Calculated properties

SrKSi$_{2}$O$_{6}$ in Fm$\bar{3}$m, no. 225 was studied in r2SCAN meta-GGA (remark: the magnetic order is undecided), where its net magnetic moment equals 0.00 μB per atom.

Within r2SCAN meta-GGA, PtLi$_{2}$Ge in F$\bar{4}$3m, no. 216 is found to have a net magnetic moment of 0.00 μB per atom.

AlCdSbTe in R3m, no. 160 was studied in r²SCAN+rVV10, where its net magnetic moment equals 0.00 μB per atom.

Within r²SCAN+rVV10, W$_{2}$Se$_{3}$S in P6$_{3}$/mmc, no. 194 is found to have a net magnetic moment of 0.00 μB per atom.

Bi$_{3}$LaCa$_{4}$O in P4/mmm, no. 123 was studied in r2SCAN meta-GGA, where its net magnetic moment equals 0.00 μB per atom.

Within r²SCAN+rVV10, Bi$_{6}$SnSb$_{2}$Se in Imm2, no. 44 is found to have a net magnetic moment of 0.00 μB per atom.

AlMg$_{2}$CuSe$_{4}$ in I$\bar{4}$2m, no. 121 was studied in r2SCAN meta-GGA, where its net magnetic moment equals 0.00 μB per atom.

RbCsCl in R3m, no. 160 was studied in vdW-DF3-opt2, where its net magnetic moment equals 0.00 μB per atom.

Within DFT (PBEsol), NiV$_{5}$Si$_{2}$ in P$\bar{4}$m2, no. 115 is found to have a net magnetic moment of 0.00 μB per atom.

Pt3TiO8 in R-3m was studied in optB86b-vdW, where its net magnetic moment equals 0.00 μB per atom.

Within r²SCAN+U, Lu3Cu6ScIn2O12 in P-31m is found to have a net magnetic moment of 0.00 μB per atom.

Within HSE06 hybrid DFT, Sn$_{2}$B$_{3}$N$_{3}$F$_{4}$ in P1, no. 1 is found to have a net magnetic moment of 0.00 μB per atom.